First-principles data

crystal  symmetry  case  method  remark  result
Ba₂P₂TeO₉  P-1  Sb_Te  r2SCAN with HSE06 band edges  -  acceptor level (-/0) above Ev 2.02 eV; acceptor level (-/0) below Ec 3.14 eV
ZrS3  Cmcm  P on S's site, site 8g at 0.2 0.91 0.25  HSE  further charges may be stable  transition level (+/3+) above Ev 0.29 eV; transition level (+/3+) below Ec 1.53 eV; donor level (0/+) above Ev 0.80 eV; donor level (0/+) below Ec 1.03 eV; acceptor level (-/0) above Ev 1.18 eV; acceptor level (-/0) below Ec 0.65 eV
InAl7N8  Cm  N vacancy, site 4b at 0.03 0.27 0.19  r2SCAN with HSE06 band edges  further charges may be stable  triple donor level (2+/3+) above Ev 0.19 eV; triple donor level (2+/3+) below Ec 4.34 eV; double donor level (+/2+) above Ev 0.52 eV; double donor level (+/2+) below Ec 4.01 eV; donor level (0/+) above Ev 3.78 eV; donor level (0/+) below Ec 0.75 eV
α-quartz SiO₂  -  (Mg_Si–Hᵢ) defect complex  HSE  -  acceptor level (-/0) above Ev 1.93 eV; acceptor level (-/0) below Ec 5.85 eV
ordered Hg₀.₅Cd₀.₅S  Pna2₁  V_Hg  r2SCAN+rVV10 with HSE06 band edges  further charges may be stable  transition level (0/2+) above Ev 0.62 eV; transition level (0/2+) below Ec 0.71 eV; transition level (2-/0) above Ev 0.64 eV; transition level (2-/0) below Ec 0.68 eV
Cu6TaNbSe8  F-43m  W on Ta's site  DD-RSH-CAM  further charges may be stable  donor level (0/+) above Ev 1.53 eV; donor level (0/+) below Ec 1.20 eV; acceptor level (-/0) above Ev 2.51 eV; acceptor level (-/0) below Ec 0.23 eV
InAsSe₃  Cmc2₁  Se_In  DD-RSH-CAM  further charges may be stable  transition level (-/+) above Ev 0.68 eV; transition level (-/+) below Ec 0.57 eV
ZnAl₁₀O₁₆  R3m  V_O, Wyck. 9b, frac. coords. 0.19 0.81 0.02  DD-RSH-CAM  further charges may be stable  double donor level (+/2+) above Ev 4.58 eV; double donor level (+/2+) below Ec 3.92 eV; donor level (0/+) above Ev 5.01 eV; donor level (0/+) below Ec 3.50 eV
scheelite-type ZrSiO₄  -  Hᵢ  DD-RSH-CAM  -  transition level (-/+) above Ev 5.61 eV; transition level (-/+) below Ec 1.70 eV
MgGaF₅  C222₁  Li_Mg  r2SCAN with HSE06 band edges  further charges may be stable  acceptor level (-/0) above Ev 3.14 eV; acceptor level (-/0) below Ec 5.20 eV
SrSnS₃  Pnma  Mn_Sn  r2SCAN with HSE06 band edges  further charges may be stable  acceptor level (-/0) above Ev 1.04 eV; acceptor level (-/0) below Ec 0.57 eV
Rb₂Hg₃S₄  Ibam  Hg_S  HSE  -  transition level (0/2+) above Ev 1.62 eV; transition level (0/2+) below Ec 1.10 eV; transition level (2-/0) above Ev 2.30 eV; transition level (2-/0) below Ec 0.43 eV
AsS  Pbcn  P_S, 8d: 0.12, 0.07, 0.67  r2SCAN+rVV10 with HSE06 band edges  further charges may be stable  transition level (-/+) above Ev 0.11 eV; transition level (-/+) below Ec 1.10 eV
CaZnOS  P63mc  O on S's site  HSE  -  transition level (2-/0) above Ev 3.78 eV; transition level (2-/0) below Ec 0.26 eV
β-Ga₂O₃  -  (S_O–Si_Ga) defect complex  HSE  -  transition level (+/3+) above Ev 1.18 eV; transition level (+/3+) below Ec 3.00 eV
eulytite-type Bi₄Ge₃O₁₂  -  Bi_Ge  HSE  -  transition level (3-/-) above Ev 3.72 eV; transition level (3-/-) below Ec 1.24 eV
CeHf₃O₈  P-1  V_Hf, on the 2i (0.23, 0.71, 0.99) site  r2SCAN with HSE06 band edges  further charges may be stable  transition level (4-/-) above Ev 1.77 eV; transition level (4-/-) below Ec 2.15 eV
Ba₃Y₂O₆  I4/mmm  K_Ba, atomic position 4e: 0, 0, 0.18  r2SCAN with HSE06 band edges  -  acceptor level (-/0) above Ev 0.63 eV; acceptor level (-/0) below Ec 3.36 eV
BaS₃  P-42₁m  O_S, atomic position 4e: 0.18, 0.68, 0.48  r2SCAN+rVV10 with HSE06 band edges  further charges may be stable  donor level (0/+) above Ev 0.56 eV; donor level (0/+) below Ec 1.91 eV
YPtSb  F-43m  Hᵢ  r2SCAN with HSE06 band edges  -  transition level (-/+) above Ev 0.21 eV; transition level (-/+) below Ec 0.58 eV
Sr5Ge2N6  C2/c  La on Sr's site, site 8f at 0.16 0.41 0.72  HSE  -  donor level (0/+) above Ev 2.51 eV; donor level (0/+) below Ec 0.00 eV
AgCoO₂  P6₃/mmc  Ni_Co  HSE  -  donor level (0/+) above Ev 0.40 eV; donor level (0/+) below Ec 2.36 eV; acceptor level (-/0) above Ev 1.38 eV; acceptor level (-/0) below Ec 1.38 eV
Ge₃O₄  P4₂/mbc  V_O, on the 8g position, fractional coordinates 0.33, 0.83, 0.25  HSE  further charges may be stable  double donor level (+/2+) above Ev 0.69 eV; double donor level (+/2+) below Ec 2.49 eV; donor level (0/+) above Ev 1.23 eV; donor level (0/+) below Ec 1.94 eV; acceptor level (-/0) above Ev 2.23 eV; acceptor level (-/0) below Ec 0.95 eV
ScI3  R-3  Te on I's site  HSE  -  donor level (0/+) above Ev 0.79 eV; donor level (0/+) below Ec 2.25 eV; acceptor level (-/0) above Ev 1.44 eV; acceptor level (-/0) below Ec 1.60 eV
orthorhombic ZnSiN2  Pna21  O on N's site, site 4a at 0.06 0.6 0.35  r2SCAN with HSE06 band edges  further charges may be stable  transition level (-/+) above Ev 4.67 eV; transition level (-/+) below Ec 0.18 eV
corundum (Al₂O₃)  -  (C_Al–Cl_O) defect complex  r²SCAN  a lower state of C_Al–Cl_O(+3) may be missing; C_Al–Cl_O can rearrange into a lower defect  triple donor level (2+/3+) above Ev -0.01 eV
Li4GeO4  Cmcm  O vacancy, site 8f at 0 0.2 0.51  r2SCAN with HSE06 band edges  further charges may be stable  double donor level (+/2+) above Ev 2.05 eV; double donor level (+/2+) below Ec 4.14 eV; donor level (0/+) above Ev 2.52 eV; donor level (0/+) below Ec 3.67 eV
ordered InAs₀.₂₅P₀.₇₅  Amm2  Se_P, 4d site at (0, 0.25, 0.62)  DD-RSH-CAM  -  donor level (0/+) above Ev 1.14 eV; donor level (0/+) below Ec 0.00 eV
2H-WS₂  P6₃/mmc  Ni_W  HSE  -  acceptor level (-/0) above Ev 0.70 eV; acceptor level (-/0) below Ec 0.96 eV; double acceptor level (2-/-) above Ev 1.49 eV; double acceptor level (2-/-) below Ec 0.17 eV
ordered Sn₀.₅Ge₀.₅O₂  Cmmm  Sb_Ge  r2SCAN with HSE06 band edges  -  donor level (0/+) above Ev 2.95 eV; donor level (0/+) below Ec 0.02 eV
PbTeO₃  P4₁  Te_Pb  r2SCAN with HSE06 band edges  -  transition level (0/2+) above Ev 2.51 eV; transition level (0/2+) below Ec 1.31 eV; transition level (2-/0) above Ev 2.69 eV; transition level (2-/0) below Ec 1.13 eV
4H-SiC  P63mc  Si vacancy  HSE  v_Si(-4) may not be converged; v_Si can rearrange into a lower defect  transition level (4-/3-) above Ev 3.11 eV; transition level (4-/3-) below Ec 0.03 eV